Task: estimate the LAK result for MoNbTaSi6 in P222_1, orthorhombic (P2221 order with 100% unlike pairs) (remark: doubtful: it includes the strain energy of another functional's geometry).
Answer: formation energy -0.37 eV/atom

Task: estimate the Stillinger-Weber (force field) result for HgZn3S3Se in Pm, monoclinic.
Answer: G_VRH 27.54 GPa, E_VRH 73.65 GPa, VRH Poisson's ratio 0.337, longitudinal acoustic velocity (polycrystalline average) 4.546 km/s, polycrystalline transverse sound velocity 2.253 km/s and θD^el 269.2 K